## monoclinic hafnia [P2_1/c, monoclinic], Cu at the Hf position, charge -1, spin 1, about C1 symmetry, nucleus: Hf with 7 O at 2.03 to 2.26 Å, 3.79 Å from the atom with the most spin
r2SCAN on HSE06 geometries results
remark: hardly checked against measurements for such a metal; the ground state is unsure; the isotropic part lacks core polarization
A_iso(¹⁷⁷Hf): 13.7 MHz
dipolar ¹⁷⁷Hf hyperfine coupling constant T (A∥ = a_iso + 2T): 1.32 MHz

## structurally distorted (100)-oriented cubic TaN with a bare surface, C atom (bonded to 3 H and Al, and to Ta of the surface; one of 2 alike) of intact adsorbed AlMe3, coverage = 0.65/nm2
RPBE ΔSCF on r2SCAN+rVV10 geometries results
remark: its lab check passed, but had no case like this; the thin slab distorts; the surface is metastable, as it has a lower form; the slab is probably too thin, so it may be 0.4 eV off
Fermi-referenced C 1s XPS binding energy calibrated to a single measured peak: 284.67 eV

## surface step AlCl* + H* → Al* + HCl* on the Al/Rh-terminated RhAl(110) surface
rev-vdW-DF2 results
remark: this method missed its lab check; no saddle, and the path may rise further; the top lies below the separated reactants or products
ΔE_max of the proposed path vs. separately adsorbed reactants: 2.19 eV

## layer of B adatoms on the (211) surface of Rh, simulation cell of 1.07 nm² in the surface plane
optB88-vdW//rev-vdW-DF2 results
E_f per adsorbate at 0.9 nm⁻² (average, referenced to BH3(g) and H2(g)): -1.91 eV

## H_i in amorphous InGaZnO4 generated with a cooling rate of 3 K/ps, 168-atom supercell, sample 3
HSE06 (relaxed in HSE06) results
remark: a learned potential made the glass; the activation energy is too high, to judge by measurements
Em (long-range, from the deepest site), q = +1: 1.21 eV

## MoCp(CO)2(NO) adsorbed on Mo(321) precovered with 1.8 (Cp) per nm², 1.67 nm² cell
optB88-vdW//rev-vdW-DF2 results
remark: the same calculation in rev-vdW-DF2 missed its lab check on clean surfaces; an adsorbed state may be short-lived; it may split as it lands
change in E_ads with respect to the pristine surface (positive = less strongly bound): 0.67 eV

## 4H-SiC [P63mc], Os on Si's site, in its lowest form at each charge
r²SCAN results
remark: not checked against measurements
lowest eigenvalue of the elastic dipole tensor in charge state 0 (positive for lattice expansion): 8.6 eV
intermediate eigenvalue of the elastic dipole tensor in charge state 0 (positive for lattice expansion): 8.6 eV
elastic dipole tensor, max. principal value (q = 0, > 0 for expansion): 9.0 eV

## L12 TaRh3 [Pm-3m, cubic], geometry optimized at the r²SCAN level
r2SCAN + Boltzmann transport with a constant relaxation time results
remark: this method missed its lab check on Hall coefficients for a constant mean free path
low-field Hall coefficient R0 at T = 295 K: 2.87 ×10⁻¹⁰ m³/C